DFT results

compound & symmetry & system & method & remark & result \\
\hline
Rh₅Cu & C2/m & (010) facet, 3.8 Å thin film & MACE-MPA-0 (machine-learned potential) & - & surface energy 2.08 J/m2 \\
KBa₃Ru₂O₉ & P3̄m1 & - & HSE & not the ground state & density of states within about 0.4 eV of the Fermi level 0.255 states/eV per atom; spin polarisation near the Fermi level 99.24 %; largest spin moment on one atom 1.425 μB \\
RhCoZnAl & F4̄3m & neutral Al monovacancy (V_Al), 32-atom supercell, referenced to the pure elements & r²SCAN & - & formation energy 3.32 eV \\
TiMnIrGe & F4̄3m & neutral Ti monovacancy (V_Ti), 32-atom simulation cell & r2SCAN+rVV10 & doubtful: the moment doesn't fit the electron count, so bands are partly filled on this k-mesh & calculated gap between filled and empty levels 0.000 eV \\